BrNaORb<sub>2</sub> (P4/mmm) was studied in r2SCAN+rVV10, where its quadrupole coupling size (Na) equals 14.7 MHz, its highest NQR line (Na) equals 7.36 MHz, its field gradient Vzz (O) equals 2.89 ×10²¹ V/m², its field gradient's asymmetry (O) equals 0.00, its quadrupole coupling size (O) equals 1.79 MHz and its highest NQR line (O) equals 0.536 MHz.
BaMnO<sub>8</sub>V<sub>2</sub> (C2/m) was studied in r2SCAN+U, where its Curie Weiss temperature equals 10 K.
Within r2SCAN+rVV10, BiLaTeY (R3m) is found to have a volume of 32 Å³/atom.
Within r2SCAN meta-GGA, GaLiNi (P6<sub>3</sub>/mmc) is found to have a formation energy of -0.3 eV/atom.